transition-state theory on r2SCAN+rVV10 gives the reaction Si-H* + Si3H8 → Si-SiH3* + SiH3(SiH3) on Si(100) (2×1) reconstructed surface with every dimer atom capped by one H (surface cell area 1.18 nm², p = 10 Pa) (remark: this method missed its lab check on sticking probabilities) an activation energy for reaction out of the adsorbed state from the Arrhenius equation at 250 °C of 2.10 eV, a log10(A / s⁻¹) for the reaction from the adsorbed state at 250 °C of 12.7, a decadic logarithm of the rate coefficient in s⁻¹ for reaction out of the adsorbed state at 250 °C of -7.6, a log10 of the reverse rate constant in s⁻¹ at 250 °C of -8.7 and a log10 of the reactive sticking probability at 250 °C of -21.4.